Compound  Case  Functional  Remark  Result
the gas-phase dissociative electron attachment e⁻ + MoOCl(OiPr) → MoCl(OiPr) + O⁻  -  B2GP-PLYP-D3(BJ)//ωB97X-D3(BJ)  not checked against measurements  0 K thermochemical threshold energy 5.59 eV
TiN(111) + 1 ML O (next-layer N sites) + 1/3 ML H (on O)  reaction O-H* + Hf(NMe2)4 → O-Hf(NMe2)3* + HNMe2 (Hf(NMe2)4 = tetrakis(dimethylamido)hafnium) at a full inhibitor layer of trimethoxy(propyl)silane (bound by Si(nPr)(OMe)3 + H* → SiC5H13O2* + CH4O; 1.8 per nm²), less one molecule per cell,, in-plane cell area 1.62 nm², pressure of the gas 10 Pa  transition-state theory on r²SCAN+rVV10  not checked against measurements; an upper limit; other bonds change too; with estimated vibrations  base-10 logarithm of the per-site net rate in s⁻¹ at 150 °C, assuming no competing reactions 4.1; base-10 logarithm of the per-site net rate in s⁻¹ at 250 °C, assuming no competing reactions 4.1; base-10 logarithm of the per-site net rate in s⁻¹ at 350 °C, assuming no competing reactions 4.0